Computed values

* wurtzite gallium nitride [P6_3mc], pair made of a H interstitial and a P-on-N substitution, charge state +1, Cs symmetry: r²SCAN (remark: the structure may be metastable in r2SCAN) d(H–N) at the defect 1.022 angstrom, net integrated spin magnetization 0 μB
* bare TiN(100), bis(tert-butylimido)bis(dimethylamido)molybdenum adsorbed on a full inhibitor layer of aniline (bound by aniline → C6H6N* + ½ H2; 4.5 per nm²), 1.78 nm² cell: transition-state theory on r2SCAN+rVV10 (remark: not checked against measurements; its electronic state is in doubt; with estimated vibrations) log10 k_des (k_des in s⁻¹) for desorption of the intact molecule at 150 °C 12.5
* cyclo[CH2CH2CH2CHCHCH] adsorbed on Ir(111): rev-vdW-DF2 (remark: this method missed its lab check) formation energy referenced to gas-phase CH4 and H2 3.79 eV
* gaseous bis(tert-butylimido)bis(dimethylamido)tungsten (W(NtBu)2(NMe2)2), W atom (bonded to 4 N), free molecule: HSE06 ΔSCF on r2SCAN+rVV10 geometries (remark: its lab check passed, but lacked some of these elements; less sure for a transition metal in a compound) tungsten 4f7/2 core-electron binding energy shift (ΔCEBE) from W bonded to 6 F in gaseous WF6 -8.13 eV
* the reaction CHCC* → CH* + C2* on Ru(0001): harmonic transition-state theory on optB88-vdW//rev-vdW-DF2 (remark: the same calculation in rev-vdW-DF2 missed its lab check on barriers) log10(k_f/s⁻¹) at 200 °C 2.3, log10(k_f/s⁻¹) at 300 °C 4.1, log10(k_f/s⁻¹) at 400 °C 5.4, log10 k_b (s⁻¹ per site, unit coverages) at 300 °C 2.2
* W solute at the Σ9(221)[1-10] STGB in fcc Cu, solute swapped for a Cu atom 0.5 Å from the plane of the boundary, one per 0.77 nm² of boundary area: r²SCAN (remark: this method missed its lab check) segregation energy relative to a substitutional site in bulk Cu (negative = favorable segregation) 0.22 eV
* V_Ni in a-Ni60Nb40, mean value over the sites sampled: RPBE on r2SCAN geometries (remark: not checked against measurements; a learned potential made the glass; only 2 sites gave a value; sites were chosen for an easy hop of the host's atom) vacancy-mediated migration barrier of an adjacent Ni atom into the empty site 0.23 eV
* gas-phase reaction Si(CH2tBu)(NMe2)3 → Si(NMe2)3 + CH2tBu: r2SCAN-D4//PBE0-D3(BJ) ΔH_diss(298 K) of the bond 329.8 kJ/mol
* ZrO2 (polar orthorhombic, No. 29) doped with Sc and Mo on 6.25% and 3.12% of the cation sites respectively, no applied stress, one SQS realization with cell contents Zr29Sc2MoO64: DFT-LDA (remark: not checked against measurements) a-axis length 5.206 angstrom, unit-cell parameter b 5.003 angstrom, unit-cell parameter c 5.023 angstrom
* diamond cubic Si [Fd-3m], As on Si's site next to interstitial C, charge 0, spin 1/2, about Cs symmetry, nucleus: Si with 4 Si at 2.35 to 2.36 Å, 5.38 Å from the atom with the most spin, mean of 2 alike: PBEsol on HSE06 geometries (remark: sensitive to the k-mesh; the isotropic part lacks core polarization) isotropic ²⁹Si hyperfine parameter A_iso -8.24 MHz, anisotropic ²⁹Si hyperfine constant b (A∥ = a + 2b) -1.13 MHz
* oxygen-vacancy–sulfur complex near the interface of an amorphous SiO2 film on amorphous InGaZnO4, 0.8 Å into the a-InGaZnO4 from interface 1: HSE (remark: one site in one model) total spin moment in charge state +2 0.00 μB, shortest bond length of the S atom, to O, charge state +2 1.68 angstrom, IAO atomic charge of S for the defect in charge state +2 0.19 e
* one Ga atom on free-standing monolayer 1H-WSe2 with one Se vacancy in the upper face, at the transition state for passing through: r2SCAN+rVV10 h above the central plane of the sheet -0.61 angstrom, q_Bader(Ga) 0.25 e, site-projected moment of Ga (Hirshfeld scheme) 0.03 μB, net spin magnetization 1 μB, closest Ga–Se distance 2.24 angstrom, closest Ga–W distance 2.29 angstrom
* vacuum-separated Hf0.5Zr0.5O2 (100) slab containing 6 cation planes and constructed from the non-centrosymmetric orthorhombic structure (space group Pca2_1), polar axis c, Hf and Zr in alternate planes, 1×2 cell, bare, doped with 1 Si for Hf per 51 Å² cell, dopants in the outermost cation layer at the face with the lower vacuum level before doping: one-shot HSE06 on r2SCAN+rVV10 orbitals and geometries (remark: not checked against measurements; the doped film is only metastable; the k-mesh can miss a band edge) ionisation energy (face with the higher vacuum level before doping) 8.36 eV, ionisation energy (face with the lower vacuum level before doping) 8.10 eV, electron affinity (face with the higher vacuum level before doping) 3.01 eV, electron affinity (face with the lower vacuum level before doping) 2.76 eV, calculated bandgap (counting any surface states) 5.35 eV
* In3 Zr1 [I4/mmm], relaxed using the r2SCAN functional: GGA-PBEsol (ρ₀λ)_a, constant mean free path 18.0 ×10⁻¹⁶ Ω m², ρλ along the c axis at constant λ 39.3 ×10⁻¹⁶ Ω m², resistivity times electron mean free path (same λ for all states, from the directional mean of the conductivity) 21.9 ×10⁻¹⁶ Ω m²
* beta-Si3N4 (0001) with 6.0 OH and 6.0 NH groups per nm², Mo(CO)6 adsorbed, A = 1.50 nm² per cell: r2SCAN+rVV10 (remark: not checked against measurements; the slab has a lower form) adsorption energy for molecular (undissociated) adsorption, negative if favourable -0.65 eV
* HfO2/Si(001), O atom (bonded to 3 Hf at 2.04 to 2.12 Å; 2.7 Å from the defect's centre; 5.1 Å into the amorphous HfO2 from the interface) at an O vacancy (charge +2; 4.2 Å into the amorphous HfO2 from the interface) in a stack: HSE06 ΔSCF (remark: atoms' shifts narrowly missed their lab check; one small model of the interface; includes a wider rearrangement of the stack; atoms move off their sites; the defect has rebonded away from its first site; not converged with the cell's size) O 1s binding energy shift with respect to the same atom without the defect 0.46 eV
* amorphous ZrO2, one N2 molecule, at one cell's bottleneck, in a ring of 4 Zr and 4 O atoms, centred 1.52 Å from the nearest atom of the undisturbed glass, closest contact N to O 2.05 Å: rev-vdW-DF2 on r2SCAN+rVV10 geometries (remark: not checked against measurements; a learned potential made the glass; for the intact gas, which may also react with the glass; a lower path may be missing) activation energy of permeability (peak of the lowest-barrier path across the glass, gas-phase reference) 4.69 eV, diffusion barrier (highest point on the lowest-barrier path through the glass, relative to the lowest-energy site) 3.42 eV
* monoclinic HfO2 [P21/c], F on O's site, in its lowest form at each charge: HSE (remark: the supercell may bias an open shell's anisotropy; not checked against measurements) change in defect formation energy at -1.5% volumetric strain under hydrostatic deformation, charge state 0 46 meV, change in defect formation energy at +1.5% volumetric strain under hydrostatic deformation, charge state 0 -42 meV, strain-induced shift in formation energy under -2% in-plane biaxial strain on (001), charge state q = 0 28 meV, strain-induced shift in formation energy under +2% in-plane biaxial strain on (001), charge state q = 0 -76 meV, ΔE_f (q = 0) at -1% strain under uniaxial stress along [100] 33 meV, ΔE_f (q = 0) at +1% strain under uniaxial stress along [100] -33 meV
* fluorinated α-Al2O3(0001), with 15.3 F per nm², reaction AlH2* + F* → Al vacancy + AlH2F(g) at a top Al atom (originally bonded to 3 O and 3 F), 1.37 nm² cell: RPBE//r2SCAN+rVV10 (remark: not checked against measurements) E_des(etch product) 2.15 eV
* attack of HF2⁻ in water that splits the Si–O bond of the anionic borosilicate glass model cluster [SiF3–OB(OH)3]⁻, 3 extra explicit H2O, [etchant] = 1 M, associative pathway: PBE0-D3(BJ)/SMD//B3LYP-D4 (remark: this method missed its lab check; continuum solvation is poor at so high a charge) ΔG‡(25 °C, largest rise from reactants or any earlier minimum) 38.7 kJ/mol, base-10 logarithm of the per-bond Eyring rate in s⁻¹ at 25 °C and an etchant concentration of 1 mol L⁻¹ 6.0
* a-SiBCN containing 8 at.% H (Si28B24N54C8H10 cell), reaction B-C + NH3 → B-NH2 + H-C of one molecule with one B-C bond, at one 1.64 Å bond picked for a low transition state and for a low product, with the attacked B bonded to 1 N and 2 C, and the leaving C to 2 B and 2 Si at angles of 91°, 117° and 121° to the bond: transition-state theory on r2SCAN+rVV10 (remark: not checked against measurements; the glass is a bond-switching model; no tunnelling or back reaction) pre-exponential factor including the ZPE term at 25 °C (log10 of the value in s⁻¹) 14.7, pre-exponential factor including the ZPE term at 400 °C (log10 of the value in s⁻¹) 13.8, pre-exponential factor including the ZPE term at 900 °C (log10 of the value in s⁻¹) 13.5
* surface step RuO(OH)(ads) → RuO(ads) + OH(ads) on CsCl-structured RuSi(110) with mixed Ru/Si termination: harmonic transition-state theory on optB88-vdW//rev-vdW-DF2 (remark: the same calculation in rev-vdW-DF2 missed its lab check on barriers) log10(k_f/s⁻¹) at 200 °C 6.1, log10(k_f/s⁻¹) at 300 °C 7.3, log10(k_f/s⁻¹) at 400 °C 8.1, log10 k_b (s⁻¹ per site, unit coverages) at 300 °C 7.5
* La,Ti-codoped polar orthorhombic (Pca2_1) HfO2 with La on 12.5% and Ti on 6.25% of the cation sites and compensating vacancies on 3.12% of the O sites, cell and ions relaxed to zero stress, single Hf26La4Ti2O62 SQS cell, single-domain state, 1 along the long axis, 3 along P measured from the fluorite phase: r2SCAN+rVV10 (remark: not checked against measurements; the polar phase is strongly distorted; functionals disagree widely) d33,f with in-plane substrate clamping, along c -3.31 pm/V
* dinickel silicide [Pnma], 0.2 atomic percent excess nickel: r2SCAN + transition-state theory with r2SCAN vibrations (remark: this method missed its lab check on diffusion in compounds; a lower path may exist) E_a(Si, ∥ c, 300 °C) for net transport, non-tracer 2.54 eV, log10 of the mass-transport (non-tracer) diffusion coefficient of Si along the c axis in cm²/s at 100 °C -37.1, log10 of the mass-transport (non-tracer) diffusion coefficient of Si along the c axis in cm²/s at 300 °C -25.2, log10 of the mass-transport (non-tracer) diffusion coefficient of Si along the c axis in cm²/s at 400 °C -21.9, pre-exponential factor of the net-transport (non-tracer) diffusion coefficient of Si along the c axis 0.001 cm²/s, activation volume for net-transport (non-tracer) diffusion of Si along the c axis 1.15 atomic volumes